Calculated properties

* orthorhombic Ag3Zn2Al (Cmmm): r²SCAN resistivity × MFP, worst axis 13.3 ×10⁻¹⁶ Ω m²
* hexagonal Mg14ZrSn (P-6m2): r²SCAN Zr-4d N(EF) per eV per Zr atom 1.63, Sn-5s N(EF) per eV per Sn atom 0.043, Sn-5p N(EF) per eV per Sn atom 0.53
* tetragonal Rb2TlNpF8 (I-4m2): r²SCAN effective electron mass in the c direction 20 m0
* Y3AgN (Imma): r²SCAN ⟨q_Bader⟩(Y) 1.55 e, ⟨q_Bader⟩(Ag) -2.58 e, ⟨q_Bader⟩(N) -2.07 e
* monoclinic indium sulfide (C2/m): r²SCAN elastic modulus c46 6.5 GPa
* orthorhombic AgAu5Zn6 (Cmmm): r²SCAN density of states at the Fermi level 0.23 per eV per atom
* Lu5Si3B (P63/mcm): r²SCAN ⟨q_Bader⟩(Lu) 1.51 e, ⟨q_Bader⟩(Si) -1.94 e, ⟨q_Bader⟩(B) -1.74 e
* monoclinic Y6AsP2S3 (C2/m): r²SCAN (remark: metallic, and in good metals electrons carry most of the heat) Pugh ratio (K/G) 1.48, longitudinal acoustic velocity 6.03 km s⁻¹, transverse sound velocity 3.59 km s⁻¹, mean sound speed 3.98 km s⁻¹, T_Debye 420 K, amorphous limit of the lattice thermal conductivity 0.93 W/(m K)
* monoclinic AgTi6S12 (C2/m): r²SCAN electric field gradient (EFG) Vzz at silver nuclei -1.67 ×10²¹ V/m², EFG asymmetry parameter η at the Ag site 0.27
* tetragonal VNiIr2 (P4/mmm): r²SCAN ωp 4.89 eV, root-mean-square Fermi velocity 3.65 ×10⁵ m/s, electrical resistivity times electron MFP 8.58 ×10⁻¹⁶ Ω m², smallest intraband plasma frequency 4.65 eV, maximum plasma frequency 5.01 eV, resistivity scaling figure of merit ρλ for the best axis 8.34 ×10⁻¹⁶ Ω m²
* tetragonal TiTaPt2 (P4/mmm): r²SCAN closest Ti–Pt contact distance 2.79 Å, first-neighbor distance r(Ta–Ta) 2.81 Å
* tetragonal SrPd4Ga2 (P42/mnm): r²SCAN closest Pd–Ga contact distance 2.55 Å, closest Sr–Ga contact distance 3.07 Å
* orthorhombic LaMnInTe3 (Pnma): HSE theoretical Eg^dir 1.70 eV, theoretical band gap with SOC 1.62 eV
* monoclinic YSi4B18C (C2/m): r²SCAN Y 4d orbital occupancy per atom 1.8, occupied Y 4d band centre relative to the VBM -4.04 eV, Si 3p orbital occupancy per atom 2.6, occupied Si 3p band centre relative to the VBM -3.01 eV, B 2p orbital occupancy per atom 2.4, occupied B 2p band centre relative to the VBM -4.78 eV
* triclinic CaGa2(SeO3)4 (P-1): r²SCAN pressure coefficient of the band gap dE_g/dP -21.2 meV/GPa, theoretical volumetric deformation potential of the energy gap 1.31 eV, theoretical rate of change of the minimum vertical gap with the natural logarithm of volume 1.32 eV, K 61.6 GPa
* orthorhombic ZnTlSb (Pnma): r²SCAN+rVV10 effective electron mass in the c direction 0.14 m0, electron m* (∥ b) 0.17 m0, me*[100] 0.32 m0
* trigonal YBiWO6 (P-31c): r²SCAN VB1–VB2 splitting 1.07 eV
* orthorhombic MnAlGeO5 (Pnnm): r²SCAN+U magnetic moment per atom 0.00 Bohr magnetons per atom
* orthorhombic Ca5ScZn6 (Cmmm): r²SCAN electric field gradient (EFG) Vzz at scandium nuclei 0.61 ×10²¹ V/m², EFG asymmetry parameter η at the Sc site 0.39, magnitude of e²qQ/h at the Sc site 3.24 MHz, highest ν_NQR(Sc) 0.683 MHz
* tetragonal Ta2Cr (I4/mmm): r²SCAN (remark: metallic, and in good metals electrons carry most of the heat) Pugh ratio (K/G) 2.93, longitudinal acoustic velocity 4.60 km s⁻¹, transverse sound velocity 2.23 km s⁻¹, mean sound speed 2.50 km s⁻¹, T_Debye 297 K, amorphous limit of the lattice thermal conductivity 0.80 W/(m K)
* potassium chloride: r²SCAN+rVV10 CBM effective mass 0.45 m0; vs experimental value: electron mass = 0.922 m_e (polaron mass, cyclotron resonance)
* orthorhombic Mg2SiTe4 (Pnma): r²SCAN+rVV10 hole mass along the b-axis 0.47 m0, hole effective mass along a 0.87 m0, c-axis hole mass mh,c 1.2 m0
* orthorhombic Y3HfAs4 (Cmmm): r²SCAN ε1 at 633 nm 9.9, imaginary part of the dielectric constant at a wavelength of 633 nm 8.1
* hexagonal Sc6RhSb2 (P-62m): r²SCAN volume magnetization μ0M 0.20 T, Fermi-level spin polarization 14 %
* AgPO3 (P21/c): r²SCAN electron density-of-states effective mass 0.56 m0, electron effective density of states (Nc) at 300 K 1.1e+19 cm^-3, energy separation to the next conduction band 1.13 eV, hole effective mass mh* 4.0 m0, hole DOS effective mass 7.3 m0, effective density of states in the valence band at 300 K 4.9e+20 cm^-3
* cubic Fr2AgAsI6 (Fm-3m): r²SCAN+rVV10 volume 39.8 Å3/atom
* Ni8Sn2Sb (Immm): r²SCAN average Bader volume of Ni 12.1 Å^3, average Bader volume of Sn 17.3 Å^3, average Bader volume of Sb 16.1 Å^3
* orthorhombic Ti2CrSi6 (C222): r²SCAN ε1 at 633 nm 17, imaginary part of the dielectric constant at a wavelength of 633 nm 21
* orthorhombic ZnNiVO(PO4)2 (Pnma): HSE largest magnitude of the magnetisation integrated over one Ni-centred atomic sphere 1.71 μB, largest magnitude of the magnetisation integrated over one V-centred atomic sphere 0.77 μB
* triclinic CH8N4O4S (P-1): r²SCAN+rVV10 ⟨q_Bader⟩(C) 1.82 e, ⟨q_Bader⟩(H) 0.52 e, ⟨q_Bader⟩(O) -1.42 e, ⟨q_Bader⟩(N) -1.10 e, ⟨q_Bader⟩(S) 4.05 e
* cubic ScRuGa3 (Pm-3m): r²SCAN volume 16.0 Å3/atom
* C8H20Br4N2Pb (P21/c): r²SCAN+rVV10 closest N–H contact distance 1.02 Å, closest H–C contact distance 1.09 Å, closest H–Br contact distance 2.32 Å, closest Pb–Br contact distance 2.99 Å